First-principles data

Ni3PdRb2O6 in C2/m, monoclinic
functional: PBE+U
maximum spin magnetic moment on a single atom: 1.740 μB

CoSnSb2 in R3m
functional: PET-OMat-S (machine-learned potential)
enthalpy of formation: 0.2 eV/atom

thortveitite-type Mg2As2O7 in C2/m, monoclinic, uniaxial strain ∥ [100]: -1%
functional: HSE06@PBE
computed band gap: 4.9 eV

MoWS3Se in P3m1, trigonal, +1% (0001) biaxial strain
functional: optB88-vdW
computed minimum direct band gap: 1.379 eV

NiTiZr2Si4 in Pm, monoclinic
functional: DFT-PBE
volume: 16 Å³/atom

SnZr2MoS8 in P3m1
functional: GFN1-xTB (tight binding)
remark: doubtful: it relaxed to a cell whose proportions differ from the given one's by over 8%
DOS near EF (about ±0.4 eV): 0.392 states/eV per atom

MgGaScO4 in R3m, rhombohedral
functional: DFT-PBEsol
remark: without LO-TO splitting
highest phonon wavenumber at q = 0 (without LO–TO splitting): 662 1/cm

InScY6N8 in C2/m, monoclinic, uniaxial strain ∥ [100]: +3%
functional: SevenNet-0 (machine-learned potential)
strain energy per atom: 9.420 meV per atom
σ_uniaxial (tensile > 0): 7.222 GPa

MoSSe in P63mc, hexagonal
functional: DFT (r2SCAN)
remark: doubtful: it includes the strain energy of another functional's geometry
ΔE vs. P-6m2 order: -6.157 meV per atom

Al2NP in Amm2
functional: r²SCAN+rVV10
remark: doubtful: the gap is so narrow that the bands may be crossed or inverted
computed band gap: 0.1 eV

GaAlSc2O6 in R3, rhombohedral
functional: DFT-PBE
remark: doubtful
direction-averaged hole mass mh (harmonic mean): 2.043 m₀

zinc blende HgTe, at the lattice parameters of CdTe
functional: DFT-PBE
remark: doubtful
longitudinal sound velocity vl (polycrystalline): 2.669 km s⁻¹
aggregate shear-wave velocity VS: 1.268 km s⁻¹
Debye temperature from elastic constants: 127.7 K
experiment: unstrained HgTe (F-43m): longitudinal speed of sound 2.76 km/s (298 K), Debye temperature 138 K

SnTiPb2O6 in I4mm, tetragonal, +0.8% (001) biaxial strain
functional: DFT-PBEsol
volume: 13 Å³/atom

NiFe3B2 in Cmcm, orthorhombic, -2% (001) biaxial strain
functional: DFT (r2SCAN)
a: 6.967 Å
b: 7.120 Å
unit cell dimension c: 4.260 Å
mass density: 7.790 g/cm³
mean nearest-neighbor separation: 2.118 Å
distance from iron to the closest atom in its first coordination shell: 2.142 Å

GeSi9 in R3m, rhombohedral
functional: MACE-MPA-0 (machine-learned potential)
enthalpy of formation: 0.0 eV/atom

AlCoWTi in Pmmm, orthorhombic
functional: PET-OMat-S (machine-learned potential)
enthalpy of formation: -0.2 eV/atom